{"formula": "Ga vacancy with added H near the interface of amorphous Al2O3 on amorphous InGa3Zn2O8", "case": "a-InGa3Zn2O8 side of interface 1, d = 2.2 Å", "xc": "r²SCAN", "remark": "one site in one model; the glass itself may hold the carrier; the defect moves or rebonds away from this site; includes a wider rearrangement of the stack; the same calculation in HSE06 missed its lab check", "ε(0/-2) − E_VBM, a-InGa3Zn2O8 [eV]": 0.55}
{"formula": "an O vacancy near the interface of amorphous HfO2 on amorphous InGa3Zn2O8", "case": "1.0 Å into the amorphous HfO2 from interface 1", "xc": "HSE", "remark": "one site in one model; one charge is only metastable; includes a wider rearrangement of the stack; a lower structure may be missing; this method missed its lab check", "ε(+2/+1) − E_VBM, a-InGa3Zn2O8 [eV]": 5.20, "ε(+2/0) − E_VBM, a-InGa3Zn2O8 [eV]": 4.57}